First-principles data

At the r²SCAN level, hexagonal Pt3Ga5 [P63/mmc, No. 194] shows a magnetic moment per atom of 0.00 μB/atom. According to r²SCAN+U, orthorhombic Ni2TiSiO6 [Pna21, No. 33] has a magnetic moment per atom of 0.00 μB/atom. At the r²SCAN level, Ca2(C2O4)(O2) [C2/m] shows a magnetic moment per atom of 0.00 μB/atom. At the r²SCAN+rVV10 level, orthorhombic La2GeTe4 [Pbam, No. 55] shows a magnetic moment per atom of 0.00 μB/atom. According to r²SCAN, rhombohedral Ag2HfO3 [R3, No. 146] has a magnetic moment per atom of 0.00 μB/atom. At the r²SCAN level, monoclinic SrCuC [C2/m, No. 12] shows a magnetic moment per atom of 0.00 μB/atom. At the r²SCAN level, orthorhombic Mg3VO4 [Cmmm, No. 65] shows a magnetic moment per atom of 0.00 μB/atom. According to r²SCAN, orthorhombic SrNi2B2 [Cmcm, No. 63] has a magnetic moment per atom of 0.00 μB/atom. According to r²SCAN, AgCO2F2 [P21/c] has a magnetic moment per atom of 0.00 μB/atom. According to r²SCAN+rVV10, MgGaAt5 [C2/m] has a magnetic moment per atom of 0.00 μB/atom. According to r²SCAN+rVV10, CoS [P4/nmm] (remark: the magnetic order is undecided) has a magnetic moment per atom of 0.27 μB/atom. According to r²SCAN+U, orthorhombic LaMoO3 [Pnma, No. 62] has a magnetic moment per atom of 0.00 μB/atom. According to r²SCAN, monoclinic Y2MoN4 [P21, No. 4] has a magnetic moment per atom of 0.00 μB/atom. At the r²SCAN level, tetragonal MgIn2Ga [P4/mmm, No. 123] shows a magnetic moment per atom of 0.00 μB/atom. At the r²SCAN level, hexagonal LaPt [P63/mmc, No. 194] shows a magnetic moment per atom of 0.00 μB/atom. According to r²SCAN, orthorhombic LaV2Ag [Cmcm, No. 63] has a magnetic moment per atom of 0.02 μB/atom. According to r²SCAN, tetragonal SrAg2SnO4 [I4/mmm, No. 139] has a magnetic moment per atom of 0.00 μB/atom. According to r²SCAN+rVV10, triclinic FeIn2SiSe6 [P-1, No. 2] has a magnetic moment per atom of 0.00 μB/atom. At the r²SCAN level, rhombohedral Mn3CoNi2 [R32, No. 155] shows a magnetic moment per atom of 1.01 μB/atom. At the r²SCAN level, monoclinic YScO2(O2) [P2/m, No. 10] shows a magnetic moment per atom of 0.00 μB/atom. At the r²SCAN+rVV10 level, CaAlC2 [C2/m] shows a magnetic moment per atom of 0.00 μB/atom. At the r²SCAN+U+rVV10 level, BiV3O6 [Pna21] shows a magnetic moment per atom of 0.00 μB/atom. At the r²SCAN level, trigonal MgScN [P3m1, No. 156] (remark: the magnetic order is undecided) shows a magnetic moment per atom of 0.00 μB/atom. According to r²SCAN+rVV10, Ta2Bi2O [P1] (remark: the magnetic order is undecided) has a magnetic moment per atom of 0.01 μB/atom. At the r²SCAN+rVV10 level, trigonal BeGa2Te2 [P-3m1, No. 164] shows a magnetic moment per atom of 0.00 μB/atom. According to r²SCAN, monoclinic La2Co3O7 [P21, No. 4] (remark: the magnetic order is undecided) has a magnetic moment per atom of 0.00 μB/atom. According to rev-vdW-DF2, monoclinic Ta2S5 [C2/m, No. 12] has a magnetic moment per atom of 0.00 μB/atom. According to r²SCAN, monoclinic NaAg3RuO5 [C2/m, No. 12] has a magnetic moment per atom of 0.00 μB/atom. According to r²SCAN+U, rhombohedral Sr2Ti2AsF5 [R-3m, No. 166] has a magnetic moment per atom of 0.00 μB/atom. At the r²SCAN+rVV10 level, monoclinic GeSb2O7 [C2/c, No. 15] shows a magnetic moment per atom of 0.00 μB/atom. According to r²SCAN, cubic MgPo [F-43m, No. 216] has a magnetic moment per atom of 0.00 μB/atom. According to r²SCAN+rVV10, tetragonal LaCuSiTe4 [P4/nbm, No. 125] has a magnetic moment per atom of 0.00 μB/atom.